First-principles data

With rev-vdW-DF2, we obtain for iodine transfer from ScI2* to the Sc/Si-terminated ScSi(010) surface (c < a < b axis convention) to give ScI* and I* a Sc-I bond length in the transition state (breaking bond) of 5.64 Å, a magnitude of the imaginary frequency at the transition state in the rigid-slab approximation of 10 1/cm, a total net Bader charge of the adsorbed species in the TS geometry of -0.63 e and a ZPE correction to the forward barrier of -0.01 eV.